Computed values

Crystal & Symmetry & Case & Functional & Remark & Result & expt. \\
\hline
Ta$_4$AlSi & #97 & - & hybrid DFT (HSE06) & - & average DOS within approximately ±0.2 eV of the Fermi level 0.471 states/eV per atom; isotropic shear modulus μ (Hill approximation) 124.1 GPa; polycrystalline Young's modulus (Hill) 311.6 GPa; single-crystal elastic constant C11 307.5 GPa; single-crystal elastic constant C12 191.7 GPa; single-crystal elastic constant C13 134.3 GPa & - \\
La$_2$Al$_2$O$_2$Se$_3$S & #26 & lattice parameters set to La$_2$Ga$_2$O$_2$Se$_3$S values & hybrid DFT (HSE06) & - & lowest zone-center optical phonon frequency (negative if imaginary) 55.44 cm^-1 & - \\
HgTeSeS & #12 & - & rVV10 & - & E$_f$ -0.09 eV per atom & - \\
Cs$_2$H$_2$S & #15 & - & DFT-PBEsol & - & K$_0$ 17 GPa & - \\
CuAl$_5$ & #140 & - & DFT (r2SCAN) & - & e-ph resistivity at 300 K (I ∥ ab) 12.62 uOhm cm; ρ$_{ph}$(300 K) along c 9.947 uOhm cm; electron-phonon coupling strength λ 0.451; electron mean free path at 300 K 10.35 nm & - \\
TiCr$_5$Ga$_2$ & #115 & - & vdW-DF-cx & doubtful: it includes the strain energy of another functional's geometry & E$_f$ -0.10 eV per atom & - \\
Na$_2$CuSbS$_4$ & #121 & - & hybrid DFT (HSE06) & - & atomic volume 24.7 Å³ per atom & - \\
Zr4N2AsSb & P-6m2 & - & SevenNet-l3i5 (machine-learned potential) & doubtful: it relaxed to a cell whose proportions differ from the given one's by over 8% & lowest zone-center optical phonon frequency (negative if imaginary) 60.22 cm^-1 & - \\
YGaO3 & Pcca & - & DFT-PBEsol & - & electron effective mass 0.37 m_e & - \\
CdI2-type silicon disulfide & - & - & r²SCAN+D3(BJ) & - & unit-cell parameter a 3.272 Å; cell parameter along the c axis 5.838 Å; crystal density 2.828 g/cm^3; average nearest-neighbor distance 2.299 Å; mean Si–neighbor distance (6 nearest neighbors) 2.299 Å & SiS2 (Ibam): density 2020 kg/m³, or 2.02 g/cm³ (298 K) \\
Ga2Sc2AlN5 & R3m & - & r²SCAN+rVV10 & doubtful: it includes the strain energy of another functional's geometry & E$_f$ -1.29 eV per atom & - \\
Bi$_3$GaSe$_6$ & #160 & lattice parameters set to Bi$_3$InSe$_6$ values & rVV10 & - & lowest zone-center optical phonon frequency (negative if imaginary) -39.56 cm^-1 & - \\